Relaxed structures from a DFT study of interstitial H near the interface of Al2O3 on cation-terminated In0.5Ga0.5As(001)

They can include metastable forms and reference structures, such as a clean host or a free molecule. Learned potentials proposed many of the starting structures, and made any amorphous part.

A periodic cell (Al58As48Ga28H3In28O98, charge -1), relaxed in r2SCAN:
263
Lattice="11.849 0 0 0 11.7451 0 0.4268 0.5867 31.418" pbc="T T T"
In 6.535 5.651 0.022
In 0.476 0.132 0.069
Ga 9.105 3.158 0.101
O 7.887 10.616 0.138
Ga 2.68 3.334 0.247
In 11.447 6.621 0.276
In 6.145 0.086 0.466
Ga 2.917 9.19 0.857
Ga 8.988 9.296 0.854
As 4.4 4.762 1.512
As 7.665 1.836 1.657
As 10.272 4.73 1.659
As 7.546 7.488 1.742
As 1.699 1.689 1.824
As 1.563 7.486 1.828
As 10.564 10.8 1.883
As 4.434 10.647 2.004
In 0.067 3.237 3.126
In 5.942 3.293 3.082
Ga 9.04 0.388 3.226
Ga 3.124 6.102 3.19
Ga 8.899 6.097 3.243
In 6.015 8.983 3.287
In 0.099 9.137 3.319
Ga 3.022 0.367 3.397
As 1.714 4.652 4.625
As 7.657 10.561 4.614
As 4.483 1.816 4.71
As 10.331 1.856 4.711
As 7.541 4.653 4.689
As 4.356 7.606 4.728
As 10.314 7.593 4.665
As 1.704 10.566 4.79
In 6.058 0.263 6.131
In 0.117 6.146 6.106
Ga 8.977 9.096 6.13
In 11.909 0.328 6.173
Ga 3.063 3.233 6.158
Ga 8.945 3.25 6.182
In 5.997 6.154 6.181
Ga 3.046 9.093 6.227
As 7.613 1.748 7.627
As 1.696 1.774 7.621
As 4.407 4.682 7.64
As 10.351 4.709 7.599
As 1.667 7.61 7.631
As 7.606 7.653 7.609
As 4.443 10.568 7.619
As 10.324 10.561 7.608
Ga 3.059 0.283 9.078
Ga 8.978 0.287 9.096
In 6.02 3.217 9.112
In 11.936 3.239 9.098
Ga 3.039 6.144 9.092
Ga 8.993 6.182 9.063
In 6.007 9.097 9.119
In 11.906 9.084 9.094
As 10.345 1.76 10.55
As 7.643 4.719 10.527
As 4.41 7.587 10.545
As 1.668 10.562 10.517
As 4.422 1.735 10.551
As 1.674 4.711 10.568
As 10.341 7.6 10.577
As 7.612 10.571 10.557
In 11.939 0.283 12.026
Ga 3.049 3.214 11.992
Ga 9.011 3.273 12.017
In 6.039 6.149 12.038
Ga 2.992 9.04 11.963
Ga 8.953 9.076 12.014
In 6.054 0.317 12.055
In 11.945 6.155 12.104
As 4.382 10.506 13.343
As 4.444 4.638 13.448
As 10.31 10.548 13.437
As 1.677 1.785 13.459
As 7.644 1.851 13.481
As 7.611 7.623 13.519
As 10.378 4.657 13.573
As 1.676 7.656 13.552
Ga 3.067 11.986 14.784
Ga 8.998 0.318 14.88
Ga 3.057 6.059 14.913
In 5.936 9.124 14.903
In 5.989 3.219 15.028
Ga 9.034 6.195 15.016
In 11.805 9.079 15.014
In 12.007 3.202 15.105
As 4.526 1.46 16.329
As 1.663 10.629 16.257
As 7.398 10.82 16.251
As 4.446 7.526 16.358
As 10.42 1.554 16.505
As 7.716 4.574 16.498
As 1.787 4.722 16.518
As 10.351 7.602 16.589
Ga 8.722 9.189 17.398
Ga 3.075 2.9 17.573
Ga 2.829 8.914 17.57
In 6.446 6.491 17.693
In 0.511 0.418 18.042
Ga 8.85 2.743 17.976
In 11.333 5.273 18.069
O 1.48 7.795 18.127
In 6.079 0.354 18.273
O 7.386 8.2 18.361
O 1.659 2.11 18.615
O 7.83 1.434 18.929
O 4.335 3.338 18.948
O 3.262 9.919 18.985
H 9.533 3.595 19.084
O 8.786 10.182 19.085
H 2.476 5.503 19.376
O 4.373 0.719 19.626
O 3.35 5.936 19.586
Al 0.882 8.241 19.643
O 6.041 5.924 19.744
Al 7.305 9.322 19.739
Al 4.704 4.789 19.792
O 5.915 10.379 19.769
O 1.018 4.666 19.861
O 11.303 9.22 19.852
O 11.709 11.685 19.973
Al 1.26 2.946 20.111
Al 10.185 10.651 20.104
Al 4.165 10.777 20.136
Al 4.431 2.228 20.591
Al 8.053 1.474 20.733
O 11.86 7.042 20.706
O 11.541 2.516 20.81
O 6.328 2.226 20.918
O 2.237 8.322 20.863
O 9.634 0.541 21.093
O 2.697 2.909 21.147
Al 3.159 6.898 21.08
O 7.258 8.229 21.187
Al 0.56 5.527 21.298
Al 6.271 6.741 21.328
O 4.834 4.056 21.39
O 8.618 3.114 21.508
Al 10.922 8.429 21.469
O 9.537 9.694 21.519
Al 11.481 0.829 21.586
O 3.252 10.625 21.786
Al 10.352 3.287 21.927
Al 6.8 3.694 21.925
O 7.412 11.951 21.942
O 4.637 6.979 21.962
O 2.236 5.706 22.057
O 4.372 1.198 22.203
O 10.995 4.935 22.199
O 6.999 5.465 22.334
O 1.294 0.932 22.377
Al 2.155 9.294 22.371
Al 3.15 4.079 22.462
O 9.843 7.446 22.516
Al 8.442 8.623 22.549
O 0.34 9.126 22.54
Al 6.05 1.102 22.622
Al 9.037 11.479 22.784
Al 2.923 12.105 22.814
O 10.908 11.496 23.047
O 11.068 2.377 23.265
O 6.581 2.721 23.379
Al 10.31 6.044 23.457
O 1.644 3.772 23.6
O 2.881 8.117 23.561
O 4.213 4.771 23.713
O 8.545 10.005 23.741
Al 1.079 2.075 23.776
Al 3.795 6.568 23.824
Al 11.861 10.298 23.847
O 8.893 1.18 23.944
O 7.579 7.72 23.868
Al 7.331 6.003 24.028
O 1.843 10.381 24.05
O 8.995 5.195 24.231
O 2.836 1.318 24.349
O 6.221 0.48 24.391
O 11.773 6.38 24.417
Al 7.396 1.783 24.604
Al 1.2 5.12 24.724
O 5.262 6.828 24.756
Al 10.359 1.693 24.884
Al 2.429 8.999 25.04
Al 8.179 8.962 25.14
O 12.134 1.453 25.226
O 2.641 5.966 25.244
O 11.047 9.591 25.239
Al 5.088 4.692 25.254
O 6.846 4.828 25.252
O 6.367 9.569 25.425
O 9.487 7.595 25.564
Al 8.577 4.159 25.711
Al 11.421 7.799 25.69
O 10.273 3.375 25.783
Al 3.726 1.492 25.876
Al 5.41 8.178 25.901
Al 6.106 11.254 25.865
O 4.662 3.058 25.971
O 7.864 2.543 26.072
O 1.271 8.335 26.17
O 3.739 8.787 26.181
O 9.779 0.52 26.28
O 1.061 4.322 26.308
O 4.602 11.838 26.547
O 8.613 9.724 26.725
Al 10.307 10.53 26.704
Al 0.773 1.067 26.84
O 4.554 5.384 26.911
Al 2.644 5.127 27.019
O 11.168 6.595 27.043
O 2.426 1.517 27.121
Al 11.446 3.682 27.093
Al 9.402 6.675 27.063
O 6.601 7.491 27.082
O 12.124 11.195 27.066
O 6.975 12.076 27.219
O 8.761 5.06 27.256
Al 8.491 1.297 27.372
Al 2.618 8.13 27.564
Al 4.881 3.685 27.739
O 11.579 2.086 27.869
O 1.942 6.485 27.967
Al 5.624 6.353 28.124
Al 7.65 8.854 28.053
O 3.126 3.835 28.21
O 10.843 9.47 28.216
Al 12.134 6.231 28.443
O 4.189 7.598 28.373
Al 5.439 12.133 28.362
O 4.937 2.118 28.481
O 8.833 2.685 28.539
O 6.298 4.633 28.466
O 8.884 7.478 28.479
O 6.08 9.728 28.454
Al 12.231 10.436 28.623
Al 8.042 4.238 28.721
O 11.776 4.519 28.684
O 1.979 9.546 28.673
Al 3.103 1.976 28.76
O 9.256 12.068 28.828
O 3.732 11.921 29.147
Al 10.582 1.43 29.23
Al 5.202 8.582 29.428
Al 10.013 8.493 29.469
O 8.457 9.518 29.535
O 6.185 7.126 29.745
O 11.456 7.204 29.678
O 11.768 11.791 29.721
Al 3.038 10.491 29.757
Al 8.091 11.178 29.796
O 6.536 12.049 29.838
O 1.736 2.151 29.912
Al 0.657 3.558 30.023
O 8.342 4.771 30.432
O 10.91 2.7 30.566
O 4.184 9.391 30.58
H 4.136 3.269 30.685
O 1.51 4.677 31.063
O 10.477 8.83 31.186
O 2.142 10.792 31.238

A periodic cell (Al58As48Ga28H3In28O98, net moment 1 μB), relaxed in r2SCAN:
263
Lattice="11.849 0 0 0 11.7451 0 0.4268 0.5867 31.418" pbc="T T T"
In 6.53 5.64 0.025
In 0.466 0.125 0.065
Ga 9.101 3.147 0.107
O 7.884 10.611 0.139
Ga 2.67 3.321 0.248
In 11.439 6.613 0.278
In 6.138 0.075 0.465
Ga 2.91 9.181 0.861
Ga 8.98 9.287 0.855
As 4.393 4.748 1.518
As 7.659 1.822 1.663
As 10.266 4.72 1.666
As 7.542 7.476 1.747
As 1.691 1.673 1.829
As 1.557 7.474 1.832
As 10.558 10.788 1.889
As 4.43 10.635 2.009
In 0.058 3.222 3.123
In 5.933 3.276 3.082
Ga 9.031 0.372 3.227
Ga 3.116 6.087 3.191
Ga 8.891 6.081 3.245
In 6.008 8.967 3.286
In 0.09 9.12 3.319
Ga 3.015 0.351 3.399
As 1.704 4.635 4.63
As 7.649 10.542 4.621
As 4.474 1.8 4.717
As 10.322 1.841 4.716
As 7.533 4.634 4.695
As 4.347 7.592 4.733
As 10.307 7.575 4.674
As 1.697 10.547 4.795
In 6.048 0.243 6.129
In 0.105 6.122 6.108
Ga 8.968 9.075 6.13
In 11.898 0.308 6.167
Ga 3.051 3.216 6.157
Ga 8.934 3.229 6.183
In 5.986 6.135 6.175
Ga 3.037 9.075 6.229
As 7.603 1.724 7.636
As 1.685 1.752 7.625
As 4.396 4.665 7.643
As 10.337 4.685 7.611
As 1.662 7.584 7.637
As 7.595 7.629 7.614
As 10.315 10.541 7.612
As 4.433 10.552 7.63
Ga 3.049 0.27 9.077
Ga 8.966 0.257 9.095
In 6.004 3.196 9.103
In 11.919 3.206 9.096
Ga 3.031 6.121 9.093
Ga 8.976 6.157 9.063
In 5.997 9.073 9.114
In 11.897 9.058 9.082
As 7.62 4.694 10.536
As 1.659 10.536 10.515
As 4.409 1.724 10.562
As 10.332 1.723 10.563
As 1.661 4.68 10.569
As 4.405 7.563 10.557
As 10.331 7.577 10.575
As 7.601 10.54 10.568
In 11.927 0.235 12.025
In 6.041 0.297 12.045
Ga 3.032 3.198 11.998
Ga 8.984 3.235 12.005
Ga 2.994 9.031 11.951
Ga 8.943 9.039 12.011
In 6.027 6.126 12.052
In 11.927 6.121 12.083
As 4.381 10.482 13.354
As 1.67 1.739 13.458
As 7.626 1.823 13.491
As 4.411 4.635 13.479
As 1.656 7.638 13.532
As 7.622 7.585 13.544
As 10.29 10.505 13.458
As 10.359 4.621 13.557
Ga 3.063 11.954 14.788
Ga 8.99 0.299 14.886
Ga 3.047 6.113 14.91
In 5.971 9.125 14.895
In 5.956 3.182 15.024
Ga 8.998 6.094 15.024
In 11.783 9.009 14.999
In 11.954 3.131 15.054
As 4.499 1.437 16.348
As 1.591 10.612 16.255
As 7.412 10.809 16.279
As 1.793 4.629 16.428
As 4.48 7.542 16.377
As 10.411 1.525 16.512
As 7.66 4.548 16.512
As 10.316 7.527 16.612
Ga 2.955 9.063 17.508
Ga 8.715 9.176 17.453
Ga 3.071 2.878 17.623
In 6.442 6.464 17.772
Ga 8.898 2.805 17.965
In 11.636 5.421 18.024
In 0.489 0.409 18.081
In 6.099 0.407 18.305
O 1.688 7.653 18.253
O 7.371 8.198 18.385
O 1.618 2.119 18.611
H 2.344 6.948 18.552
O 7.874 1.519 18.929
O 4.319 3.379 18.939
H 9.729 3.736 18.926
O 3.049 9.992 19.037
O 8.751 10.197 19.107
O 3.424 6.126 19.518
O 4.36 0.75 19.619
Al 0.985 8.35 19.732
O 5.828 10.352 19.717
O 0.785 4.644 19.81
Al 4.602 4.881 19.769
O 6.1 5.861 19.782
O 11.347 9.245 19.777
Al 7.256 9.33 19.758
O 11.691 11.698 20.002
Al 1.191 2.959 20.104
Al 10.174 10.663 20.114
Al 4.101 10.813 20.139
Al 4.41 2.288 20.579
Al 8.047 1.511 20.747
O 11.904 7.085 20.661
O 11.492 2.501 20.816
O 6.312 2.257 20.896
O 2.302 8.347 20.922
Al 3.189 6.873 21.049
O 9.605 0.53 21.107
O 2.639 2.951 21.111
O 7.23 8.241 21.196
Al 0.545 5.549 21.274
O 4.779 4.083 21.364
Al 6.255 6.736 21.351
Al 10.931 8.427 21.445
O 8.612 3.14 21.488
O 9.559 9.647 21.475
Al 11.452 0.844 21.627
O 3.247 10.661 21.802
Al 10.34 3.315 21.937
Al 6.767 3.726 21.906
O 7.378 11.972 21.927
O 2.211 5.694 22.001
O 4.632 6.978 22.015
O 4.343 1.259 22.186
O 10.991 4.96 22.201
O 1.275 0.948 22.39
Al 3.126 4.101 22.448
O 6.984 5.472 22.359
Al 2.179 9.309 22.426
O 9.861 7.442 22.502
Al 8.454 8.614 22.537
O 0.347 9.153 22.501
Al 6.021 1.131 22.616
Al 9.003 11.516 22.806
Al 2.913 12.149 22.811
O 10.879 11.497 23.06
O 11.048 2.38 23.265
O 6.564 2.74 23.36
Al 10.304 6.055 23.48
O 1.634 3.785 23.602
O 2.887 8.125 23.601
O 4.202 4.778 23.71
O 8.541 10.011 23.712
Al 1.069 2.093 23.791
Al 3.826 6.587 23.826
Al 11.847 10.294 23.841
O 8.864 1.207 23.946
O 7.596 7.724 23.862
Al 7.304 6.016 24.053
O 1.824 10.369 24.067
O 8.983 5.205 24.243
O 6.196 0.499 24.381
O 2.825 1.326 24.356
O 11.777 6.392 24.425
Al 7.362 1.811 24.606
Al 1.206 5.135 24.733
O 5.293 6.833 24.761
Al 10.342 1.701 24.894
Al 2.422 9.001 25.075
Al 8.182 8.97 25.13
O 12.12 1.464 25.232
O 11.04 9.585 25.235
Al 5.074 4.677 25.255
O 6.833 4.815 25.259
O 2.651 5.973 25.253
O 6.366 9.574 25.415
O 9.488 7.595 25.566
Al 8.568 4.163 25.718
Al 11.419 7.8 25.705
O 10.264 3.379 25.787
Al 3.716 1.488 25.884
Al 5.413 8.185 25.914
Al 6.095 11.259 25.855
O 4.657 3.048 25.972
O 7.853 2.546 26.078
O 1.264 8.336 26.199
O 3.741 8.783 26.204
O 9.768 0.519 26.271
O 1.06 4.326 26.311
O 4.59 11.828 26.543
O 8.61 9.725 26.718
Al 10.303 10.53 26.706
Al 0.762 1.066 26.844
O 4.554 5.377 26.914
Al 2.644 5.126 27.027
O 11.163 6.586 27.048
O 2.416 1.512 27.126
Al 11.443 3.684 27.095
Al 9.398 6.671 27.065
O 6.599 7.492 27.09
O 12.114 11.193 27.066
O 6.964 12.074 27.21
O 8.753 5.058 27.264
Al 8.48 1.291 27.369
Al 2.617 8.122 27.587
Al 4.88 3.679 27.744
O 11.57 2.087 27.871
O 1.939 6.477 27.98
Al 5.623 6.348 28.131
Al 7.648 8.852 28.052
O 3.125 3.829 28.215
O 10.839 9.464 28.214
Al 12.13 6.225 28.449
O 4.188 7.586 28.391
Al 5.433 12.123 28.362
O 4.933 2.109 28.478
O 8.834 2.676 28.544
O 6.295 4.627 28.475
O 8.882 7.477 28.479
O 6.074 9.726 28.456
Al 12.225 10.433 28.624
Al 8.039 4.23 28.727
O 11.771 4.514 28.689
O 1.974 9.543 28.683
Al 3.099 1.97 28.764
O 9.25 12.058 28.818
Al 10.565 1.433 29.227
O 3.728 11.916 29.151
Al 5.203 8.579 29.436
Al 10.01 8.489 29.47
O 8.454 9.515 29.535
O 11.452 7.2 29.682
O 11.757 11.79 29.72
O 6.19 7.123 29.752
Al 3.035 10.487 29.765
Al 8.088 11.174 29.796
O 6.534 12.045 29.837
O 1.733 2.146 29.918
Al 0.65 3.551 30.026
O 8.337 4.759 30.441
O 10.902 2.693 30.572
O 4.182 9.388 30.588
H 4.133 3.26 30.692
O 1.5 4.666 31.074
O 10.469 8.821 31.191
O 2.138 10.787 31.246

A periodic cell (Al58As48Ga28H3In28O98, charge -1), relaxed in r2SCAN:
263
Lattice="11.849 0 0 0 11.7451 0 0.4268 0.5867 31.418" pbc="T T T"
In 6.531 5.625 0.016
In 0.46 0.111 0.059
Ga 9.097 3.132 0.096
O 7.878 10.59 0.129
Ga 2.665 3.299 0.239
In 11.431 6.598 0.264
In 6.133 0.056 0.458
Ga 8.975 9.268 0.846
Ga 2.911 9.165 0.86
As 4.394 4.723 1.504
As 7.658 1.801 1.653
As 10.267 4.701 1.656
As 7.543 7.455 1.743
As 1.69 1.654 1.823
As 1.556 7.451 1.818
As 10.557 10.763 1.879
As 4.434 10.614 2.009
In 0.058 3.202 3.122
In 5.933 3.253 3.077
Ga 9.03 0.348 3.22
Ga 3.116 6.06 3.179
Ga 8.895 6.06 3.242
In 6.011 8.944 3.287
In 0.09 9.095 3.312
Ga 3.015 0.33 3.395
As 1.709 4.611 4.625
As 7.654 10.518 4.618
As 4.478 1.774 4.713
As 10.324 1.812 4.707
As 7.536 4.608 4.685
As 10.313 7.548 4.671
As 4.35 7.557 4.72
As 1.7 10.52 4.784
In 6.052 0.215 6.133
In 0.114 6.097 6.114
Ga 8.973 9.048 6.133
In 11.9 0.277 6.163
Ga 3.054 3.188 6.157
Ga 8.935 3.198 6.177
In 5.991 6.106 6.174
Ga 3.041 9.041 6.216
As 1.687 1.718 7.616
As 7.612 1.695 7.634
As 4.403 4.634 7.638
As 10.346 4.646 7.598
As 1.669 7.565 7.636
As 7.601 7.598 7.609
As 4.44 10.504 7.615
As 10.325 10.509 7.611
Ga 3.047 0.213 9.061
Ga 8.979 0.228 9.101
In 6.007 3.161 9.109
In 11.917 3.163 9.101
Ga 3.041 6.096 9.092
Ga 8.991 6.12 9.054
In 6.005 9.04 9.123
In 11.904 9.03 9.101
As 4.413 1.65 10.529
As 1.664 4.651 10.545
As 7.642 4.655 10.521
As 1.658 10.516 10.532
As 10.347 1.679 10.581
As 4.414 7.531 10.563
As 10.343 7.528 10.569
As 7.625 10.501 10.561
Ga 3.022 3.125 11.937
In 6.06 0.252 12.039
Ga 8.993 3.202 12.023
In 6.073 6.104 12.045
Ga 2.992 8.996 11.967
Ga 8.972 9.002 12.02
In 11.938 6.075 12.095
In 11.934 11.947 12.09
As 4.398 10.454 13.345
As 4.47 4.505 13.357
As 1.644 1.789 13.487
As 7.641 1.768 13.488
As 1.647 7.601 13.539
As 7.664 7.551 13.544
As 10.306 10.439 13.495
As 10.357 4.597 13.579
Ga 3.104 5.971 14.723
Ga 3.064 11.965 14.731
In 5.978 9.058 14.89
Ga 9.006 12.011 14.923
In 6.009 3.166 15.026
Ga 9.066 6.105 15.098
In 11.746 8.927 15.111
In 11.796 3.037 15.166
As 4.483 7.316 16.186
As 1.656 10.591 16.159
As 4.529 1.403 16.313
As 1.845 4.557 16.306
As 7.425 10.724 16.292
As 7.717 4.497 16.525
As 10.461 1.303 16.615
As 10.397 7.402 16.781
Ga 3.143 9.029 17.273
Ga 8.736 9.094 17.5
Ga 3.116 2.841 17.589
In 6.443 6.425 17.712
Ga 8.949 2.671 17.963
H 4.297 9.755 18.019
O 1.756 8.116 18.227
In 1.394 6.084 18.316
In 0.962 11.896 18.333
In 6.059 12.073 18.298
O 7.273 8.201 18.362
O 1.662 2.127 18.603
O 7.826 1.447 18.933
O 4.321 3.405 18.916
H 9.648 3.586 19.003
O 8.681 10.166 19.148
O 2.285 10.546 19.436
O 3.28 6.062 19.536
O 4.312 0.774 19.608
O 6.006 5.931 19.749
Al 1.301 9.032 19.658
Al 7.139 9.331 19.742
O 0.773 4.684 19.777
Al 4.566 4.897 19.769
O 11.406 9.346 19.753
O 5.657 10.312 19.782
O 11.608 11.797 20.014
Al 1.164 2.992 20.062
Al 10.153 10.688 20.099
Al 3.907 10.882 20.178
Al 4.391 2.321 20.561
O 12.081 7.153 20.614
Al 8.017 1.512 20.74
O 11.495 2.552 20.832
O 6.292 2.276 20.89
O 2.476 8.496 20.928
O 9.571 0.562 21.148
O 2.611 2.989 21.082
Al 3.114 6.909 21.052
O 7.227 8.25 21.185
Al 0.513 5.598 21.253
Al 6.226 6.759 21.334
Al 11.05 8.437 21.341
O 4.758 4.102 21.351
O 8.585 3.154 21.495
O 9.631 9.656 21.47
Al 11.426 0.883 21.642
Al 10.318 3.342 21.925
Al 6.764 3.734 21.898
O 3.32 10.717 21.945
O 7.341 11.98 21.928
O 2.184 5.716 22.029
O 4.592 6.951 21.99
O 4.316 1.354 22.189
O 10.981 4.98 22.184
O 6.968 5.486 22.329
O 1.267 0.97 22.404
Al 3.106 4.115 22.433
O 9.936 7.462 22.447
Al 8.518 8.619 22.484
O 0.411 9.211 22.458
Al 2.238 9.356 22.489
Al 5.993 1.155 22.602
Al 2.919 0.477 22.834
Al 8.989 11.532 22.802
O 10.87 11.532 23.101
O 11.022 2.396 23.26
O 6.546 2.758 23.358
Al 10.308 6.082 23.457
O 1.624 3.793 23.601
O 2.898 8.129 23.634
O 4.191 4.77 23.707
O 8.544 10.014 23.684
Al 1.041 2.117 23.791
Al 3.827 6.581 23.805
O 7.638 7.722 23.819
Al 11.846 10.295 23.824
O 8.834 1.211 23.954
Al 7.307 6.023 24.022
O 1.806 10.359 24.135
O 8.988 5.213 24.218
O 6.158 0.517 24.378
O 2.814 1.349 24.382
O 11.777 6.4 24.424
Al 7.333 1.823 24.604
Al 1.204 5.144 24.723
O 5.305 6.839 24.728
Al 10.328 1.688 24.877
Al 2.411 8.991 25.11
Al 8.187 8.968 25.092
O 12.108 1.487 25.235
Al 5.079 4.664 25.238
O 6.837 4.822 25.234
O 11.04 9.571 25.219
O 2.652 5.97 25.256
O 6.363 9.569 25.394
O 9.488 7.588 25.555
Al 8.566 4.165 25.695
Al 11.417 7.792 25.702
O 10.251 3.372 25.782
Al 6.088 11.254 25.838
Al 3.72 1.484 25.894
Al 5.41 8.18 25.891
O 4.67 3.039 25.97
O 7.837 2.553 26.077
O 1.256 8.319 26.231
O 3.741 8.762 26.228
O 9.765 0.511 26.264
O 1.054 4.325 26.302
O 4.587 11.815 26.548
O 8.605 9.717 26.694
Al 10.301 10.519 26.684
Al 0.763 1.061 26.833
O 4.559 5.372 26.9
Al 2.644 5.119 27.014
O 11.156 6.57 27.04
Al 9.392 6.663 27.049
O 2.416 1.502 27.132
Al 11.439 3.671 27.079
O 6.583 7.49 27.081
O 12.113 11.187 27.052
O 8.74 5.054 27.249
O 6.963 12.066 27.197
Al 8.477 1.289 27.355
Al 2.616 8.101 27.604
Al 4.883 3.672 27.736
O 11.571 2.077 27.866
O 1.938 6.455 27.988
Al 7.642 8.849 28.029
Al 5.618 6.343 28.125
O 3.128 3.822 28.204
O 10.835 9.457 28.199
Al 12.124 6.208 28.437
O 4.18 7.563 28.417
O 6.067 9.72 28.447
Al 5.431 12.108 28.352
O 4.933 2.099 28.469
O 8.832 2.67 28.535
O 6.291 4.622 28.473
O 8.875 7.471 28.461
Al 12.224 10.423 28.608
Al 8.037 4.223 28.712
O 11.762 4.499 28.681
O 1.972 9.534 28.689
Al 3.101 1.964 28.764
O 9.245 12.054 28.811
Al 10.565 1.421 29.216
O 3.728 11.909 29.154
Al 5.207 8.57 29.435
Al 10.004 8.48 29.451
O 8.451 9.508 29.514
O 6.202 7.12 29.746
O 11.446 7.188 29.668
O 11.757 11.776 29.711
Al 3.034 10.48 29.766
Al 8.086 11.165 29.785
O 6.532 12.036 29.828
O 1.73 2.135 29.913
Al 0.645 3.537 30.015
O 8.338 4.748 30.429
O 10.9 2.677 30.565
O 4.187 9.384 30.587
H 4.125 3.233 30.681
O 1.497 4.649 31.065
O 10.46 8.806 31.175
O 2.14 10.777 31.249
